Computed values

a-Al$_{2}$O$_{3}$ (7.2 OH/nm²), inhibitor layer of CF3C2H4SH (bound by CF3C2H4SH + OH* → C3H4SF3* + H2O), 1.11 nm² supercell
functional: r2SCAN+rVV10
remark: this method missed its lab check on layers' densities and losses; one patch of a glass that a learned potential made; the slab has a lower form
mean reaction energy of the molecules added between 0 and 0.9 per nm²: -0.09 eV
mean reaction energy of the molecules added between 0.9 and 1.8 per nm²: -0.12 eV

pristine m-WO$_{3}$(001), ordered monolayer of the phosphonic acid C6H7O3P (R-PO(OH)2 → RPO3H* + H*, R = phenyl, H* on a surface anion)
functional: BEEF-vdW on rev-vdW-DF2 geometries
remark: not checked against measurements; a small difference, which magnifies errors; at one density or more, protons moved, so the layer isn't quite the equation's product
reaction energy per additional molecule as coverage goes from 1.84 to 3.69 nm⁻² (negative if favourable): -1.4 eV

clean copper (111) surface, ordered monolayer of the sulfonic acid C18H38O3S (R-SO3H → RSO3* + ½ H2, R = octadecyl)
functional: r2SCAN+rVV10 on rev-vdW-DF2 geometries
remark: not checked against measurements; a small difference, which magnifies errors
reaction energy per additional molecule as coverage goes from 3.64 to 4.55 nm⁻² (negative if favourable): -3.1 eV
reaction energy per additional molecule as coverage goes from 4.55 to 5.21 nm⁻² (negative if favourable): -2.4 eV

Si(111) with a full monolayer of atomic H in atop positions, ordered monolayer of the alkyne C6H10 (Si-H* + R-C≡CH → Si-CH=CHR*, R = butyl)
functional: BEEF-vdW on rev-vdW-DF2 geometries
remark: not checked against measurements; a small difference, which magnifies errors
reaction energy per additional molecule as coverage goes from 3.13 to 3.91 nm⁻² (negative if favourable): -2.4 eV
reaction energy per additional molecule as coverage goes from 3.91 to 5.21 nm⁻² (negative if favourable): 0.0 eV

bare W(110), ordered monolayer of the amine C4H11N (R-NH2 → RNH2*, R = butyl)
functional: r2SCAN+rVV10 on rev-vdW-DF2 geometries
remark: not checked against measurements; a small difference, which magnifies errors
reaction energy per additional molecule as coverage goes from 3.54 to 4.04 nm⁻² (negative if favourable): -0.9 eV
reaction energy per additional molecule as coverage goes from 4.04 to 4.72 nm⁻² (negative if favourable): -1.1 eV

bare TiN(100), inhibitor layer of trimethylamine (bound by NMe3 → C3H8N* + ½ H2), 1.78 nm² cell
functional: rev-vdW-DF2//r2SCAN+rVV10
remark: r2SCAN+rVV10 missed its lab check on layers' densities and losses; its electronic state is in doubt; this layer may not form
mean reaction energy of the molecules added between 0 and 0.6 per nm²: -0.22 eV
mean reaction energy of the molecules added between 0.6 and 1.1 per nm²: -0.28 eV
mean reaction energy of the molecules added between 1.1 and 1.7 per nm²: -0.30 eV
mean reaction energy of the molecules added between 1.7 and 2.2 per nm²: -0.35 eV
mean reaction energy of the molecules added between 2.2 and 2.8 per nm²: -0.17 eV
mean reaction energy of the molecules added between 2.8 and 3.4 per nm²: 0.76 eV

bare rutile TiO2(110), ordered monolayer of the phosphonic acid C8H19O3P (R-PO(OH)2 → RPO3H* + H*, R = octyl, H* on a surface anion)
functional: r2SCAN+rVV10 on rev-vdW-DF2 geometries
remark: not checked against measurements; sensitive to the slab's thickness; a small difference, which magnifies errors; at one density or more, protons moved, so the layer isn't quite the equation's product
reaction energy per additional molecule as coverage goes from 2.61 to 3.49 nm⁻² (negative if favourable): -2.5 eV

clean ruthenium (0001) surface, ordered monolayer of the carboxylic acid C7H6O2 (R-COOH → RCOO* + ½ H2, R = phenyl)
functional: optB88-vdW on rev-vdW-DF2 geometries
remark: not checked against measurements; a small difference, which magnifies errors
reaction energy per additional molecule as coverage goes from 3.17 to 3.97 nm⁻² (negative if favourable): -2.6 eV
reaction energy per additional molecule as coverage goes from 3.97 to 4.54 nm⁻² (negative if favourable): -1.7 eV

methylated amorphous SiO$_{2}$ with 2.8 × 10¹⁴ Si-CH$_{3}$/cm² and 1.4 × 10¹⁴ OH/cm² (SiOCH model), inhibitor layer of pivalic acid (bound by tBuCOOH + OH* → C5H9O2* + H2O), 1.45 nm² supercell
functional: HSE06-D3(BJ)//r2SCAN+rVV10
remark: r2SCAN+rVV10 missed its lab check on layers' densities and losses; another form might fill its gaps; one patch of a glass that a learned potential made; the slab may have a lower form; this layer may not form
mean reaction energy of the molecules added between 0 and 0.7 per nm²: -0.17 eV
mean reaction energy of the molecules added between 0.7 and 1.4 per nm²: 0.50 eV

bare Rh(111), ordered monolayer of the thiol C12H26S (R-SH → RS* + ½ H2, R = dodecyl)
functional: r2SCAN+rVV10 on rev-vdW-DF2 geometries
remark: not checked against measurements; a small difference, which magnifies errors
reaction energy per additional molecule as coverage goes from 4.02 to 4.60 nm⁻² (negative if favourable): -2.7 eV
reaction energy per additional molecule as coverage goes from 4.60 to 5.36 nm⁻² (negative if favourable): -1.6 eV

amorphous Si$_{3}$N$_{4}$ surface with 4.3 NH$_{2}$ nm⁻² and 4.3 NH nm⁻², inhibitor layer of phenol (bound by phenol → C6H5O* + H*, opening a bond of the surface), 1.16 nm² supercell
functional: rev-vdW-DF2//r2SCAN+rVV10
remark: r2SCAN+rVV10 missed its lab check on layers' densities and losses; one patch of a glass that a learned potential made; sensitive to the site; the slab has a lower form
mean reaction energy of the molecules added between 0 and 0.9 per nm²: -1.61 eV
mean reaction energy of the molecules added between 0.9 and 1.7 per nm²: -1.65 eV
mean reaction energy of the molecules added between 1.7 and 2.6 per nm²: -0.97 eV

bare Pt(111), inhibitor layer of 3-hexyne (bound by hexyne → C6H9* + ½ H2), 1.67 nm² cell
functional: RPBE//r2SCAN+rVV10
remark: r2SCAN+rVV10 missed its lab check on layers' densities and losses
mean reaction energy of the molecules added between 0 and 0.6 per nm²: -0.88 eV
mean reaction energy of the molecules added between 0.6 and 1.2 per nm²: -0.67 eV
mean reaction energy of the molecules added between 1.2 and 1.8 per nm²: -0.34 eV
mean reaction energy of the molecules added between 1.8 and 2.4 per nm²: 0.59 eV
mean reaction energy of the molecules added between 2.4 and 3 per nm²: 1.76 eV
mean reaction energy of the molecules added between 3 and 3.6 per nm²: 3.25 eV

clean cobalt (0001) surface, ordered monolayer of the phosphonic acid C11H25O3P (R-PO(OH)2 → RPO3H* + ½ H2, R = undecyl)
functional: optB88-vdW on rev-vdW-DF2 geometries
remark: not checked against measurements; a small difference, which magnifies errors
reaction energy per additional molecule as coverage goes from 3.17 to 3.81 nm⁻² (negative if favourable): -3.0 eV
reaction energy per additional molecule as coverage goes from 3.81 to 4.76 nm⁻² (negative if favourable): -3.3 eV

pristine Mo(110), inhibitor layer of butyltrihydroxysilane (bound by Si(nBu)(OH)3 → SiC4H11O3* + ½ H2), 1.54 nm² supercell
functional: r2SCAN+rVV10
remark: this method missed its lab check on layers' densities and losses; its electronic state is in doubt
mean reaction energy of the molecules added between 4.6 and 5.2 per nm²: -1.60 eV
mean reaction energy of the molecules added between 5.2 and 5.9 per nm²: -0.69 eV

clean gold (111) surface, ordered monolayer of the phosphonic acid C10H6F17O3P (R-PO(OH)2 → RPO3H* + ½ H2, R = 1H,1H,2H,2H-perfluorodecyl)
functional: rev-vdW-DF2
remark: not checked against measurements; without the herringbone reconstruction; a small difference, which magnifies errors
reaction energy per additional molecule as coverage goes from 2.29 to 2.75 nm⁻² (negative if favourable): -1.3 eV
reaction energy per additional molecule as coverage goes from 2.75 to 3.43 nm⁻² (negative if favourable): -1.1 eV

bare Cu2O(111), ordered monolayer of the phosphonic acid C10H6F17O3P (R-PO(OH)2 → RPO3H* + H*, R = 1H,1H,2H,2H-perfluorodecyl, H* on a surface anion)
functional: optB88-vdW on rev-vdW-DF2 geometries
remark: not checked against measurements; a non-stoichiometric surface may be more stable; a small difference, which magnifies errors; at one density or more, includes a rearrangement of the surface; at one density or more, a proton has passed between the heads, so the equation gives their average form
reaction energy per additional molecule as coverage goes from 2.15 to 3.23 nm⁻² (negative if favourable): -4.0 eV

bare monoclinic HfO2(-111), ordered monolayer of the thiol C4H10S (R-SH → RS* + H*, R = butyl, H* on a surface anion)
functional: r2SCAN+rVV10 on rev-vdW-DF2 geometries
remark: not checked against measurements; a small difference, which magnifies errors; at one density or more, protons moved, so the layer isn't quite the equation's product
reaction energy per additional molecule as coverage goes from 2.29 to 4.58 nm⁻² (negative if favourable): -1.1 eV

amorphous MoO3 with 4.1 OH per nm² (a model of molybdenum's native oxide), inhibitor layer of acetic acid (bound by AcOH + OH* → C2H3O2* + H2O), 1.46 nm² cell
functional: rev-vdW-DF2//r2SCAN+rVV10
remark: r2SCAN+rVV10 missed its lab check on layers' densities and losses; one patch of a glass that a learned potential made; the full layer is unfavourable at 200 °C and 100 Pa
mean reaction energy of the molecules added between 3.4 and 4.1 per nm²: 0.58 eV

clean tantalum (110) surface, ordered monolayer of the phosphonic acid C6H7O3P (R-PO(OH)2 → RPO3H* + ½ H2, R = phenyl)
functional: rev-vdW-DF2
remark: not checked against measurements; a small difference, which magnifies errors
reaction energy per additional molecule as coverage goes from 3.72 to 4.35 nm⁻² (negative if favourable): -3.0 eV

a-Ta$_{2}$O$_{5}$ (4.7 OH/nm²), inhibitor layer of acetylacetone (enol) (bound by Hacac + OH* → C5H7O2* + H2O), 1.27 nm² supercell
functional: rev-vdW-DF2//r2SCAN+rVV10
remark: r2SCAN+rVV10 missed its lab check on layers' densities and losses; one patch of a glass that a learned potential made; the slab has a lower form
mean reaction energy of the molecules added between 0 and 0.8 per nm²: -0.75 eV
mean reaction energy of the molecules added between 0.8 and 1.6 per nm²: -0.45 eV
mean reaction energy of the molecules added between 1.6 and 2.4 per nm²: -0.11 eV
mean reaction energy of the molecules added between 2.4 and 3.1 per nm²: 0.11 eV
mean reaction energy of the molecules added between 3.1 and 3.9 per nm²: 0.53 eV

NiSi(010) without adsorbates, in the Pnma convention that takes b as the shortest axis, inhibitor layer of aniline (bound by aniline → C6H6N* + H*), 1.13 nm² supercell
functional: optB88-vdW//r2SCAN+rVV10
remark: r2SCAN+rVV10 missed its lab check on layers' densities and losses; the slab has a lower form
mean reaction energy of the molecules added between 0 and 0.9 per nm²: -1.83 eV
mean reaction energy of the molecules added between 0.9 and 1.8 per nm²: -1.64 eV
mean reaction energy of the molecules added between 1.8 and 2.7 per nm²: -1.18 eV
mean reaction energy of the molecules added between 2.7 and 3.5 per nm²: -0.88 eV